{"compound": "V2Sb", "space_group": "I4/mmm", "system": "(001) surface", "method": "DFT (r2SCAN)", "surface energy per unit area [J/m2]": 0.60}
{"compound": "(11-20) BaCu2SnS4 surface", "space_group": "P3121, trigonal", "method": "DFT (r2SCAN)", "remark": "may be polar", "surface energy per unit area [J/m2]": 0.54}
{"compound": "Rh3Sn4", "space_group": "Pnma", "system": "(011) surface", "method": "DFT (r2SCAN)", "surface energy per unit area [J/m2]": 0.99}
{"compound": "(001) Pd5SnSi surface", "space_group": "P4/mmm, tetragonal", "method": "DFT (r2SCAN)", "surface energy per unit area [J/m2]": 1.44}
{"compound": "(101) Li5GaGe2O8 surface", "space_group": "P21, monoclinic", "method": "DFT (r2SCAN)", "remark": "perhaps lowered by a distortion", "surface energy per unit area [J/m2]": 1.05}
{"compound": "(100) Lu3Pd2Ga9 surface", "space_group": "Immm, orthorhombic", "method": "DFT (r2SCAN)", "surface energy per unit area [J/m2]": 1.14}
{"compound": "(100) PtTe surface", "space_group": "P42/m, tetragonal", "method": "r2SCAN+rVV10", "surface energy per unit area [J/m2]": 1.07}
{"compound": "(010) BaMg40Zn7N32 surface", "space_group": "Imm2, orthorhombic", "method": "DFT (r2SCAN)", "remark": "may be polar", "surface energy per unit area [J/m2]": 0.97}
{"compound": "(001) IrIn3 surface", "space_group": "P42/mnm, tetragonal", "method": "RPBE", "surface energy per unit area [J/m2]": 0.51}
{"compound": "SnB2O3F2", "space_group": "P31m", "system": "(10-13) surface", "method": "DFT (r2SCAN)", "surface energy per unit area [J/m2]": 0.57}
{"compound": "Pb3SnTe4", "space_group": "R-3m", "system": "(01-18) surface", "method": "r2SCAN+rVV10", "surface energy per unit area [J/m2]": 0.32}
{"compound": "(110) CuAl2-type Fe2B surface", "method": "DFT (r2SCAN)", "surface energy per unit area [J/m2]": 3.05}
{"compound": "(001) Pd5PbSe2 surface", "space_group": "I4/mmm, tetragonal", "method": "r2SCAN+rVV10", "surface energy per unit area [J/m2]": 0.28}
{"compound": "(11-1) CdTiNb2O8 surface", "space_group": "P2, monoclinic", "method": "DFT (r2SCAN)", "surface energy per unit area [J/m2]": 0.96}
{"compound": "(151) Sc5Te2 surface", "space_group": "Cmcm, orthorhombic", "method": "r2SCAN+rVV10", "surface energy per unit area [J/m2]": 1.07}
{"compound": "AgSbTe", "space_group": "Pnma", "system": "(201) surface", "method": "r2SCAN+rVV10", "remark": "perhaps lowered by a distortion", "surface energy per unit area [J/m2]": 0.35}
{"compound": "(111) LiPd2Sn surface", "space_group": "Fm-3m, cubic", "method": "DFT (r2SCAN)", "surface energy per unit area [J/m2]": 1.02}
{"compound": "(112) La2MgGeO6 surface", "space_group": "P21/c, monoclinic", "method": "DFT (r2SCAN)", "surface energy per unit area [J/m2]": 1.26}
{"compound": "(100) Li2AgF4 surface", "space_group": "P21/c, monoclinic", "method": "DFT (r2SCAN)", "surface energy per unit area [J/m2]": 0.35}
{"compound": "(110) Cr2Si2O7 surface", "space_group": "C2/m, monoclinic", "method": "DFT (r2SCAN)", "surface energy per unit area [J/m2]": 1.24}
{"compound": "(10-14) SrCa7Ta12O38 surface", "space_group": "R3, rhombohedral", "method": "DFT (r2SCAN)", "surface energy per unit area [J/m2]": 0.98}
{"compound": "ZrRh2Si2", "space_group": "I4/mmm", "system": "(103) surface", "method": "DFT (r2SCAN)", "surface energy per unit area [J/m2]": 1.88}
{"compound": "SrZrO3", "space_group": "Pnma", "system": "(121) surface", "method": "DFT (r2SCAN)", "surface energy per unit area [J/m2]": 1.32}
{"compound": "(130) Li3Sr2Sn5 surface", "space_group": "Ibam, orthorhombic", "method": "DFT (r2SCAN)", "surface energy per unit area [J/m2]": 0.54}